Simulation summary

Task: estimate the harmonic transition-state theory on r2SCAN+rVV10//rev-vdW-DF2 result for the reaction Ir(C2H4)2(Cp)* + H* → Ir(C2H4)2* + CpH* on Ir(211) (remark: the same calculation in rev-vdW-DF2 missed its lab check on barriers; an adsorbate's ring lies on the surface, and has nearly left its metal; a lower path, on which other bonds change too, may exist; the path's real top is probably higher; only an estimate, as no saddle converged).
Answer: log10 of the forward rate constant in s⁻¹ at 200 °C, per site at unit coverages -9.6, log10 of the forward rate constant in s⁻¹ at 300 °C, per site at unit coverages -5.6 and log10 of the forward rate constant in s⁻¹ at 400 °C, per site at unit coverages -2.8

Task: estimate the harmonic transition-state theory on RPBE//rev-vdW-DF2 result for the reaction acac* + HCOOH* → Hacac* + HCOO* on Rh(100) (Hacac: acetylacetone (enol), acac: acetylacetonate) (remark: a lower minimum lies just before the saddle).
Answer: log10 of the forward rate constant in s⁻¹ at 200 °C, per site at unit coverages 12.5, log10 of the forward rate constant in s⁻¹ at 300 °C, per site at unit coverages 12.4 and log10 of the forward rate constant in s⁻¹ at 400 °C, per site at unit coverages 12.3

Task: estimate the harmonic transition-state theory on optB88-vdW//rev-vdW-DF2 result for the H elimination step Mo(N(CH3)2)4(ad) → Mo(CH3NCH2)(N(CH3)2)3(ad) + H(ad) on Al-modified Mo(110) (14.3 Al adatoms/nm²) (lateral cell area: 1.75 nm²) (remark: the same calculation in rev-vdW-DF2 missed its lab check on clean surfaces' barriers; the barrier may be too high, as the path starts above the reactants' lowest state; may be too fast, as any rise to the separated fragments isn't counted).
Answer: log10 of the rate constant of the forward reaction in s⁻¹ at 200 °C 4.6, log10 of the rate constant of the forward reaction in s⁻¹ at 300 °C 6.0, log10 of the rate constant of the forward reaction in s⁻¹ at 400 °C 7.0 and log10 of the reactive sticking probability at 300 °C -2.2

Q: What does harmonic transition-state theory on rev-vdW-DF2 give for the reaction ZrCp2Cl2* + SiI3* → ZrCp2Cl* + SiClI3* on Si-terminated ZrSi2(021) (axes c < a < b) (remark: this method missed its lab check on barriers; close to its periodic image, so may depend on the cell's size; only an estimate, as no saddle converged)?
A: The log10 of the forward rate constant in s⁻¹ at 200 °C, per site at unit coverages is 0.9, the log10 of the forward rate constant in s⁻¹ at 300 °C, per site at unit coverages is 3.2, the log10 of the forward rate constant in s⁻¹ at 400 °C, per site at unit coverages is 4.9 and the log10 of the backward rate constant in site⁻¹ s⁻¹ at 300 °C and unit coverages is 13.1.

Q: What does harmonic transition-state theory on RPBE//rev-vdW-DF2 give for SiCl3CH3(ads) → CH3(ads) + SiCl3(ads) on Mo/Si-terminated t-MoSi2(110) (remark: DFT didn't follow the whole path)?
A: The log10 of the rate constant of the forward reaction in s⁻¹ at 200 °C is -3.4, the log10 of the rate constant of the forward reaction in s⁻¹ at 300 °C is -0.5, the log10 of the rate constant of the forward reaction in s⁻¹ at 400 °C is 1.5, the log10 of the backward rate constant in site⁻¹ s⁻¹ at 300 °C and unit coverages is 4.0 and the log10 of the reactive sticking probability at 300 °C is -15.8.

Task: estimate the harmonic transition-state theory on r2SCAN+rVV10//rev-vdW-DF2 result for the surface step H2* + O* → OH* + H* on an Ru(10-15) slab carrying 8.9 preadsorbed O atoms per nm² (lateral cell area: 1.35 nm²) (remark: the same calculation in rev-vdW-DF2 missed its lab check on clean surfaces' barriers; the layer rearranges into a higher form than its reference, and a lower one may exist; the search may have missed a lower arrangement of the layer).
Answer: log10 of the forward rate constant in s⁻¹ at 200 °C, per site at unit coverages 7.9, log10 of the forward rate constant in s⁻¹ at 300 °C, per site at unit coverages 8.6 and log10 of the forward rate constant in s⁻¹ at 400 °C, per site at unit coverages 9.1

Task: estimate the harmonic transition-state theory on optB88-vdW//rev-vdW-DF2 result for HI* dissociation to H* + I* on I-precovered (7.2 nm⁻²) Si-terminated CoSi2(111) (lateral cell area: 1.12 nm²) (remark: the same calculation in rev-vdW-DF2 missed its lab check on clean surfaces' barriers).
Answer: log10 of the rate constant of the forward reaction in s⁻¹ at 200 °C 12.0, log10 of the rate constant of the forward reaction in s⁻¹ at 300 °C 12.1, log10 of the rate constant of the forward reaction in s⁻¹ at 400 °C 12.2, log10 of the backward rate constant in site⁻¹ s⁻¹ at 300 °C and unit coverages 8.4 and log₁₀ of the reaction probability per gas-surface collision at 300 °C, without blocking by the layer 0.0

Task: estimate the harmonic transition-state theory on RPBE//rev-vdW-DF2 result for the reaction Cu(P(CH3)3)(acac)* → Cu(CH3C(O)CHC(CH2)O)(P(CH3)3)* + H* on Al-terminated θ-CuAl2(001) precovered with 5.5 CH3 per nm² (1.83 nm² cell, acac: acetylacetonate) (remark: the surface itself rearranges; the layer rearranges into a higher form than its reference, and a lower one may exist; it may split as it lands; may be too fast, as any rise to the separated fragments isn't counted; the reactant is unbound in this method, so this means little).
Answer: log10 of the rate constant of the forward reaction in s⁻¹ at 200 °C -1.4, log10 of the rate constant of the forward reaction in s⁻¹ at 300 °C 1.2 and log10 of the rate constant of the forward reaction in s⁻¹ at 400 °C 3.0

Task: estimate the harmonic transition-state theory on r2SCAN+rVV10//rev-vdW-DF2 result for the reaction Ru(Me-amd)(CO)2* → Ru(Me-amd)(CO)* + CO* on Al/Ru-terminated RuAl(110) (Me-amd: N,N'-dimethylacetamidinate) (remark: the same calculation in rev-vdW-DF2 missed its lab check on barriers; an earlier saddle may be higher; the slab's lower magnetic state isn't used).
Answer: log10 of the rate constant of the forward reaction in s⁻¹ at 200 °C 9.9, log10 of the rate constant of the forward reaction in s⁻¹ at 300 °C 10.2, log10 of the rate constant of the forward reaction in s⁻¹ at 400 °C 10.5 and log10 of the backward rate constant in site⁻¹ s⁻¹ at 300 °C and unit coverages 8.6

Q: What does harmonic transition-state theory on r2SCAN+rVV10//rev-vdW-DF2 give for the reaction Ni(iPr-amd)2* + H* → Ni(iPr-amd)* + HiPr-amd* on Al-terminated NiAl(100) (HiPr-amd: N,N'-diisopropylacetamidine, iPr-amd: N,N'-diisopropylacetamidinate) (remark: the same calculation in rev-vdW-DF2 missed its lab check on barriers; an adsorbed state has a lower form, perhaps behind a barrier; the path may rise further; a lower minimum lies just before the saddle; only an estimate, as no saddle converged)?
A: The log10 of the forward rate constant in s⁻¹ at 200 °C, per site at unit coverages is 13.0, the log10 of the forward rate constant in s⁻¹ at 300 °C, per site at unit coverages is 13.1 and the log10 of the forward rate constant in s⁻¹ at 400 °C, per site at unit coverages is 13.1.